Calculated properties

Calculations on Sn2Ag3Cu3 (#99) (ε_biax = -1.5% in the (001) plane) with DFT-PBE yield a DOS near E_F (about ±0.2 eV) of 0.290 states/eV per atom and a ⟨σ_∥⟩ (tension positive) of -0.998 GPa.
With revTPSS, we obtain for Fe4ZrBaP4 (#12) a DOS near E_F (about ±0.2 eV) of 0.591 states/eV per atom.
Calculations on NbTaSe5 (#6) with DFT-PBE yield a DOS near E_F (about ±0.2 eV) of 0.628 states/eV per atom.
Calculations on Zr5C2N3 (#12) with DFT-PBE yield a DOS near E_F (about ±0.2 eV) of 0.255 states/eV per atom.
With DFT-PBEsol, we obtain for Co3Ag (#47) a DOS near E_F (about ±0.2 eV) of 1.120 states/eV per atom, a ⟨v_F⟩ of 2.695 10⁵ m/s, a spin polarization ratio near the Fermi energy of -72.36 %, an isotropic shear modulus μ (Hill approximation) of 71.91 GPa, a Young's modulus E in the Hill approximation of 190.3 GPa and a maximum local spin moment of 1.680 μ_B.
With vdW-DF2, we obtain for TiNb4Ru5 (P4/mmm) a DOS near E_F (about ±0.2 eV) of 1.188 states/eV per atom.
With PW91, we obtain for AlGaPt6 (#123) (at a pressure of 1.5 GPa) a DOS near E_F (about ±0.2 eV) of 0.642 states/eV per atom.
Calculations on ZnIr4Zr (#216) with DFT (LDA) yield a DOS near E_F (about ±0.2 eV) of 0.795 states/eV per atom.
With DFT-PBEsol, we obtain for a sheet of Mn2VSbS5 a DOS near E_F (about ±0.2 eV) of 0.526 states/eV per atom, a spin polarization ratio near the Fermi energy of 52.83 % and a maximum local spin moment of 4.039 μ_B.
With revPBE, we obtain for TaZnSrO4 (#107) (with the lattice vectors of SrZnRuO4) a DOS near E_F (about ±0.2 eV) of 0.294 states/eV per atom.
Calculations on a 2D sheet of SnTa3S8 (with the lattice vectors of Ti3SnS8) with optB86b-vdW (remark: doubtful) yield a DOS near E_F (about ±0.2 eV) of 0.509 states/eV per atom.
With DFT-PBEsol, we obtain for CoRh (#166) (at a pressure of 4.5 GPa) a DOS near E_F (about ±0.2 eV) of 1.496 states/eV per atom, a ⟨v_F⟩ of 3.648 10⁵ m/s, a spin polarization ratio near the Fermi energy of -15.61 % and a maximum local spin moment of 1.750 μ_B.
Calculations on NiAgSeTe (#160) (at a pressure of 12 GPa) with AM05 (remark: doubtful: the average over energy may be far from the value at the Fermi level itself, and can even change the other way) yield a DOS near E_F (about ±0.2 eV) of 0.513 states/eV per atom.
Calculations on AgYGe (#189) with DFT-PBEsol yield a DOS near E_F (about ±0.2 eV) of 0.147 states/eV per atom, an isotropic shear modulus μ (Hill approximation) of 57.81 GPa, a Young's modulus E in the Hill approximation of 144.5 GPa, a C11 of 162.4 GPa, a C12 of 53.50 GPa and a C13 of 68.48 GPa.
With DFT-PBE, we obtain for Hg2BiCl (R3m) a DOS near E_F (about ±0.2 eV) of 0.205 states/eV per atom.
With DFT-PBE, we obtain for Al4Ni (#12) (at a pressure of 10 GPa) a DOS near E_F (about ±0.2 eV) of 0.339 states/eV per atom.